formula & space group & functional & theoretical smallest valence-to-conduction band separation at the same k-point [eV] \\
\hline
BiBr$_2$F & Cmcm, #63 & hybrid DFT (HSE06) & 2.42 \\